monoclinic GaInSc10N12 (#12) by GGA-PBE -> mean distance from In to its 6 nearest neighbours 2.313 Å, mean distance from Ga to its 6 nearest neighbours 2.241 Å
YInSi2O7 (C2) by GGA-PBE -> mean distance from In to its 6 nearest neighbours 2.205 Å, mean distance from Y to its 6 nearest neighbours 2.285 Å
monoclinic InSbSeTe2 (#6) by GGA-PBE -> mean distance from In to its 6 nearest neighbours 2.964 Å
monoclinic Bi2InAg3O6 (#12) by GGA-PBE -> mean distance from In to its 6 nearest neighbours 2.223 Å, mean distance from Bi to its 6 nearest neighbours 2.406 Å
monoclinic In2AlSc3N6 (#12) by r²SCAN -> mean distance from In to its 6 nearest neighbours 2.319 Å, mean distance from Al to its 6 nearest neighbours 2.135 Å